First-principles data

formula & symmetry & functional & remark & result & measured \\
\hline
rhombohedral palladium trifluoride & R-3c, #167 & rev-vdW-DF2 & not checked against measurements; counts from a falsely ferromagnetic state of an element; open d shells are described poorly without a U & E_f -1.31 eV atom⁻¹ & Pd2F6 (R-3): formation enthalpy = -967.4 kJ/mol (298.15 K, fluorine bomb calorimetry) \\
hexagonal tantalum diboride & - & RPBE//rev-vdW-DF2 & not checked against measurements & E_f -0.63 eV atom⁻¹ & formation enthalpy = -52 kcal/mol (AlB2 type, 298 K) \\
rhombohedral zirconium monochloride & R-3m, #166 & rev-vdW-DF2 & not checked against measurements & E_f -1.44 eV atom⁻¹ & formation enthalpy = -63 kcal/mol (single crystal, 298.15 K) \\
monoclinic Rh4Al13 & C2/m, #12 & RPBE//rev-vdW-DF2 & - & E_f -0.60 eV atom⁻¹ & - \\
RuI3 & Pmmn & r2SCAN+rVV10//rev-vdW-DF2 & not checked against measurements & E_f (from solid Ru and I₂ gas) -0.44 eV atom⁻¹ & - \\
MnP-type nickel monosilicide & - & RPA@PBEsol//rev-vdW-DF2 & not checked against measurements; counts from a ferromagnet, for which the RPA is doubtful & E_f -0.40 eV atom⁻¹ & formation enthalpy = -89.6 kJ/mol (298 K) \\
Sc7P3 & P63mc & r2SCAN+rVV10//rev-vdW-DF2 & not checked against measurements; counts from a magnetic state of an element, which rev-vdW-DF2 finds nonmagnetic & E_f (from solid Sc and black phosphorus) -1.09 eV atom⁻¹ & - \\
Co2Al9 & P21/c & rev-vdW-DF2 & - & E_f -0.34 eV atom⁻¹ & formation enthalpy = -330 kJ/mol \\
hexagonal Co3Si & P63/mmc, #194 & optB88-vdW//rev-vdW-DF2 & - & E_f -0.21 eV atom⁻¹ & - \\
hexagonal tungsten carbide & P-6m2, #187 & PBEsol on r2SCAN geometries & - & E_f (against diamond) -0.25 eV atom⁻¹ & - \\
tetragonal Zr3P & P42/n, #86 & RPBE//rev-vdW-DF2 & not checked against measurements & E_f (from solid Zr and black phosphorus) -0.87 eV atom⁻¹ & - \\
antifluorite diiridium phosphide & - & rev-vdW-DF2 & not checked against measurements & E_f (from solid Ir and black phosphorus) -0.35 eV atom⁻¹ & - \\
WCl4 & C2/m & RPBE//rev-vdW-DF2 & not checked against measurements; has imaginary modes & E_f -0.74 eV atom⁻¹ & formation enthalpy = -443.1 kJ/mol, or -0.9185 eV/atom (298 K) \\
NiAl3 & Pnma & rev-vdW-DF2 & - & E_f -0.42 eV atom⁻¹ & formation enthalpy = -150.6 kJ/mol \\
rhombohedral titanium tribromide & R-3, #148 & optB88-vdW//rev-vdW-DF2 & not checked against measurements; has imaginary modes; open d shells are described poorly without a U & E_f (from solid Ti and Br₂ gas) -1.56 eV atom⁻¹ & - \\
orthorhombic silicon triboride & Imma, #74 & rev-vdW-DF2 & not checked against measurements & E_f -0.04 eV atom⁻¹ & - \\